Calculated properties

HfSbSe4 (space group C2/m), neutral Sb-on-Hf antisite, 36-atom cell, from the pure elements | rev-vdW-DF2 (remark: doubtful: it includes the strain energy of another functional's geometry) | defect formation energy 3.93 eV
Ga3 In2 P3 S3 (space group Pm), neutral V_Ga (next to 3 P and 1 S), 33-atom cell, chemical potentials of the pure elements | DFT (r2SCAN) | defect formation energy 4.37 eV
Hf3FeCo2 (space group P-3m1), neutral Co-on-Hf antisite (next to 4 Co and 4 Fe), 36-atom cell, from the pure elements | DFT (PBEsol) | defect formation energy 1.49 eV
PbGe4O9 (space group C2), neutral H interstitial, 28-atom cell, from the pure elements | MACE-MPA-0 (machine-learned potential) | defect formation energy -0.54 eV
Ba1 Cr1 Cu1 Te3 (space group P2_1/m), neutral V_Ba, 24-atom cell, chemical potentials of the pure elements | PET-OMat-S (machine-learned potential) | defect formation energy 3.43 eV
Cd1 Mg1 S1 Se1 (space group Cm), neutral O_i, 36-atom cell, chemical potentials of the pure elements | DFT (PBEsol) | defect formation energy -0.86 eV
N5 Sc4 Ti1 (space group I4/mmm), neutral V_Sc (site 2 of 2), 50-atom cell, chemical potentials of the pure elements | DFT (PBEsol) | defect formation energy 6.25 eV
Al1 Pt6 Ta1 (space group P4/mmm), neutral V_Al, 32-atom cell, chemical potentials of the pure elements | MACE-MPA-0 (machine-learned potential) | defect formation energy 2.59 eV
La3SnSb2 (space group Immm), neutral Sn-on-Sb antisite, 30-atom cell, from the pure elements | DFT (PBEsol) | defect formation energy 1.35 eV
Hf3 S6 Se2 Zr1 (space group P3m1), neutral V_Hf (site 2 of 3), 48-atom cell, chemical potentials of the pure elements | HSE06+D3(BJ) (remark: doubtful: it includes the strain energy of another functional's geometry) | defect formation energy 8.01 eV
Al1 As6 In5 (space group R3), neutral V_As (site 4 of 4), 48-atom cell, chemical potentials of the pure elements | DFT (PBEsol) (remark: doubtful) | defect formation energy 2.35 eV
Al3 N2 Y9 (space group P-3m1), neutral N_i, 28-atom cell, chemical potentials of the pure elements | hybrid DFT (HSE06) (remark: doubtful: it includes the strain energy of another functional's geometry) | defect formation energy -4.73 eV
Ge1 Mg1 Nb2 O8 (space group Cm), neutral V_O (site 4 of 8), 36-atom cell, chemical potentials of the pure elements | mBEEF (remark: doubtful: it includes the strain energy of another functional's geometry) | defect formation energy 6.11 eV
Al1 Ta1 W6 (space group P4/mmm), neutral V_Al, 32-atom cell, chemical potentials of the pure elements | hybrid DFT (HSE06) (remark: doubtful: it includes the strain energy of another functional's geometry) | defect formation energy 3.56 eV
Hf3 S10 Ta1 V1 (space group P3m1), neutral Hf_i, 45-atom cell, chemical potentials of the pure elements | r²SCAN+D3(BJ) | defect formation energy -1.40 eV
Co1 Ga4 Ir3 Y2 (space group P-4m2), neutral V_Ir (4-fold site), 30-atom cell, chemical potentials of the pure elements | hybrid DFT (HSE06) (remark: doubtful: it includes the strain energy of another functional's geometry) | defect formation energy 1.54 eV
Pd2CuSn (space group Pmmm), neutral Sn-on-Cu antisite (next to 2 Cu, 6 Pd and 4 Sn), 32-atom cell, from the pure elements | DFT (PBEsol) | defect formation energy 0.67 eV
PdGeSe4, neutral Se vacancy (next to 2 Ge and 1 Pd) in a sheet, 36-atom cell, from the pure elements | DFT (PBEsol) | defect formation energy 0.75 eV
Cu1 Se4 Ta4 Te4 (space group I-4m2), neutral V_Te, 26-atom cell, chemical potentials of the pure elements | hybrid DFT (HSE06) (remark: doubtful: it includes the strain energy of another functional's geometry) | defect formation energy 1.58 eV
Cu2 Mn1 Rh5 (space group I4/mmm), neutral Rh_Mn, 32-atom cell, chemical potentials of the pure elements | MACE-MPA-0 (machine-learned potential) | defect formation energy 0.56 eV
Ag2 Si4 Y3 (space group C2/m), neutral Si_i, 27-atom cell, chemical potentials of the pure elements | DFT-LDA (remark: doubtful: it includes the strain energy of another functional's geometry) | defect formation energy 0.81 eV
Al4 Co2 Ni1 Pt1 (space group R-3m), neutral Co_Ni, 32-atom cell, chemical potentials of the pure elements | DFT (r2SCAN) | defect formation energy 0.28 eV
Ga4 Mg1 O8 Zn1 (space group C2/m), neutral O_i, 28-atom cell, chemical potentials of the pure elements | DFT-LDA (remark: doubtful: it includes the strain energy of another functional's geometry) | defect formation energy 1.91 eV
Cd4 Hg2 S5 Se1 (space group P3m1), neutral H_i, 36-atom cell, chemical potentials of the pure elements | DFT-LDA (remark: doubtful: it includes the strain energy of another functional's geometry) | defect formation energy 0.83 eV
Al2 As3 In2 N1 (space group Amm2), neutral V_As (site 2 of 2), 32-atom cell, chemical potentials of the pure elements | r²SCAN+SOC (remark: doubtful: it includes the strain energy of another functional's geometry) | defect formation energy 1.28 eV
Al4 As1 Ga2 Sb5 (space group Pmm2), neutral V_Al (site 2 of 3), 24-atom cell, chemical potentials of the pure elements | PBEsol+D3(BJ) (remark: doubtful: it includes the strain energy of another functional's geometry) | defect formation energy 2.42 eV
Pd2 Pt1 Sc5 (space group Fmmm), neutral Pd_Pt, 32-atom cell, chemical potentials of the pure elements | TM (remark: doubtful: it includes the strain energy of another functional's geometry) | defect formation energy 0.88 eV
As2 Cu1 Pt1 Sr1 (space group P4/nmm), neutral V_Cu, 30-atom cell, chemical potentials of the pure elements | hybrid DFT (HSE06) (remark: doubtful: it includes the strain energy of another functional's geometry) | defect formation energy 0.80 eV
PdAuBi6 (space group R-3), neutral Au-on-Pd antisite, 32-atom cell, from the pure elements | r²SCAN+SOC (remark: doubtful: it includes the strain energy of another functional's geometry) | defect formation energy 0.51 eV
Cd3 S1 Te3 Zn1 (space group Amm2), neutral Zn_S, 32-atom cell, chemical potentials of the pure elements | PET-MAD-S 1.6+D3(BJ) (machine-learned potential) | defect formation energy 3.52 eV
As1 Ba2 Hg1 Sb1 (space group P-1), neutral V_Ba (3-fold site), 30-atom cell, chemical potentials of the pure elements | hybrid DFT (HSE06) (remark: doubtful: it includes the strain energy of another functional's geometry) | defect formation energy 4.99 eV
FeGa4 (space group Im-3m), neutral Fe-on-Ga antisite, 25-atom cell, Fe-rich | MS-B86bl (remark: doubtful: it includes the strain energy of another functional's geometry) | defect formation energy 0.11 eV